[r2SCAN+rVV10] monoclinic Bi8CsNi8Te4Y10 (space group Pm): E_f = -0.94 eV/atom